Computed values

Ti7TaC8 in Fm-3m, no. 225 was studied in r2SCAN, where its formation energy equals -0.98 eV/atom.
Ni2Sn in P4/nmm was studied in r2SCAN, where its volume per atom equals 14.2 Å3/atom.
CaY3CuAu3GaSi3 in P63/mmc, no. 194 was studied in r2SCAN, where its K_0 equals 88 GPa.
Zr2TiVN4 in R-3m, no. 166 (compare: mixture) was studied in RPBE, where its V_0 (RPBE) equals 10.96 Å3/atom, its formation energy computed using the RPBE functional equals -1.310 eV/atom and its maximum atomic moment m_max at the RPBE level equals 1.28 Bohr magnetons.